Computed values

With r2SCAN on HSE06 geometries, we obtain for Co on Ti's site in tetragonal SrTiO3 in I4/mcm (charge -2, spin 3/2, about Ci symmetry, nucleus: Ti with 6 O at 1.81 to 2.05 Å, 3.86 Å from the atom with the most spin, mean of 4 alike) (remark: hardly checked against measurements for such a metal; some of the distortion may be the host's own; in a test radical the isotropic part was over 25% off the all-electron value) a ⁴⁷Ti isotropic hyperfine coupling constant of -1.58 MHz and a ⁴⁷Ti anisotropic hyperfine coupling b (A∥ = a + 2b) of -0.23 MHz.
Calculations on O-site N neighboring O-site N in anatase (titanium dioxide) (charge +1, spin 1/2, about Cs symmetry, nucleus: Ti with 4 O at 1.88 to 1.93 Å and 2 N at 1.93 to 2.09 Å, 2.09 Å from the atom with the most spin) with r2SCAN on HSE06 geometries (remark: hardly checked against measurements for such a metal; this charge is never the stable one; much of the isotropic part may be the PAW potential's error; the orbital term is left out, and may be large; in a test radical the isotropic part was over 25% off the all-electron value) yield a ⁴⁷Ti isotropic hyperfine coupling constant of 3.94 MHz.